Simulation summary

Task: estimate the DFT-r2SCAN result for MoPt2-type VPt2 in Immm.
Answer: interband part of Im ε(ω) at a photon energy of 3 eV 26 and interband part of Im ε(ω) at a photon energy of 5 eV 7.1

Q: What does DFT-r2SCAN give for Sc2ZrAl in I-4m2?
A: The interband part of Im ε(ω) at a photon energy of 0.5 eV is 67, the interband part of Im ε(ω) at a photon energy of 0.75 eV is 43, the interband part of Im ε(ω) at a photon energy of 1 eV is 30, the interband part of Im ε(ω) at a photon energy of 1.25 eV is 32, the interband part of Im ε(ω) at a photon energy of 1.5 eV is 31 and the interband part of Im ε(ω) at a photon energy of 2 eV is 24.

Task: estimate the DFT-r2SCAN result for beta-Zr in Im-3m.
Answer: interband part of Im ε(ω) at a photon energy of 3 eV 14 and interband part of Im ε(ω) at a photon energy of 5 eV 11

Task: estimate the DFT-r2SCAN result for La8GaAl2 in C2/m.
Answer: interband part of Im ε(ω) at a photon energy of 3 eV 11 and interband part of Im ε(ω) at a photon energy of 5 eV 4.9

Task: estimate the DFT-r2SCAN result for Sc3Zr3MnAs2 in P-62m.
Answer: interband part of Im ε(ω) at a photon energy of 0.5 eV 46, interband part of Im ε(ω) at a photon energy of 0.75 eV 49, interband part of Im ε(ω) at a photon energy of 1 eV 39, interband part of Im ε(ω) at a photon energy of 1.25 eV 28, interband part of Im ε(ω) at a photon energy of 1.5 eV 24 and interband part of Im ε(ω) at a photon energy of 2 eV 18

Task: estimate the DFT-r2SCAN result for Mg2Ir3Si in Cmmm.
Answer: interband part of Im ε(ω) at a photon energy of 3 eV 13 and interband part of Im ε(ω) at a photon energy of 5 eV 7.2

Task: estimate the DFT-r2SCAN result for Sr2CuAu3Zn4 in P-4m2.
Answer: interband part of Im ε(ω) at a photon energy of 0.5 eV 55, interband part of Im ε(ω) at a photon energy of 0.75 eV 44, interband part of Im ε(ω) at a photon energy of 1 eV 33, interband part of Im ε(ω) at a photon energy of 1.25 eV 28, interband part of Im ε(ω) at a photon energy of 1.5 eV 25 and interband part of Im ε(ω) at a photon energy of 2 eV 14

Task: estimate the DFT-r2SCAN result for Zr4Ru7As6 in Im-3m.
Answer: interband part of Im ε(ω) at a photon energy of 3 eV 28 and interband part of Im ε(ω) at a photon energy of 5 eV 10